A C atom (in C2H5Zn; bonded to 2 H, C and Zn) of the adsorbed product of the step O-H* + ZnEt2 → O-ZnEt* + C2H6 on monoclinic HfO2(001) hydroxylated to 7.6 bridged OH groups/nm² (coverage 0.95 per nm²) was studied in HSE06 ΔSCF on r²SCAN+rVV10 geometries (remark: its lab check passed, but had no case like this; the product may have lower forms), where its C 1s BE (vs. E_vac of the adsorbate-free surface, one-point calibration to experiment) equals 288.43 eV.